Q: What does GGA-PBEsol give for tetragonal Sc3TiIr4 (P4/mmm)?
A: The volume is 15.9 Å³ per atom.

Q: What does rev-vdW-DF2 give for Sb substituting for Si in SiO2 (I-42d) (1 in 16) (remark: doubtful)?
A: The theoretical widest gap near the Fermi level is 2.631 eV.
Experiment gives undoped SiO2 (amorphous, fused silica) a band gap of 9.0 eV (298 K).

Q: What does GGA-PBEsol give for a neutral vacant chlorine site (VCl) (4-fold site) in a sheet of LiZnCl3 (40-site supercell, all Δμ = 0 relative to the elemental phases)?
A: The formation energy is 3.75 eV.

Q: What does GGA-PBEsol give for the (010) surface of monoclinic Sc5ZrSb6 (C2/m) (film thickness 18.4 Å)?
A: The density of states within about 0.2 eV of the Fermi level is 0.352 states/eV per atom.

Task: estimate the rVV10 result for rhombohedral hafnium disulphide (R-3m).
Answer: electron effective mass 0.46 electron masses

Task: estimate the GGA-PBEsol result for scandium at the zirconium position (ScZr) in orthorhombic Hf2ZrRhAu2Al3 (Amm2) (1-in-4 replacement).
Answer: substitution energy -0.11 eV

Q: What does r²SCAN give for monoclinic CdHg7Te8 (Cm)?
A: The lattice constant a is 8.048 Å, the lattice constant b is 4.648 Å and the lattice constant c is 30.48 Å.

Q: What does HSE06+D3(BJ) give for monoclinic AgAuS (P21/m)?
A: The theoretical widest gap near the Fermi level is 0.877 eV and the theoretical gap between filled and empty levels is 0.877 eV.